According to PBEsol+D3, a bismuth atom occupying a selenium lattice site in Cd3 Mg1 Se2 Te2 [Amm2] (sublattice concentration 1/8) has a theoretical largest gap near EF of 0.269 eV and a theoretical HOMO-LUMO gap of 0.000 eV.
At the PBEsol level, a neutral Al-on-P antisite (site 2 of 6) in Al2BP3 [Cm] (72-atom cell) shows a theoretical largest gap near EF of 0.416 eV and a theoretical HOMO-LUMO gap of 0.416 eV.
According to HSE06, the neutral lithium vacancy (site 2 of 3) in Cu1 Li5 O4 [C2/m] (calculated in a cell of 40 atoms) has a theoretical largest gap near EF of 1.911 eV, a net spin magnetisation per cell of 1 μB and a max. atomic spin moment ms of 0.253 μB.
At the r2SCAN level, W substituting for Mo (site 1 of 2) in Zn3Mo2O9 [P21/m] (1 in 4) shows a theoretical largest gap near EF of 3.295 eV and a theoretical HOMO-LUMO gap of 3.295 eV.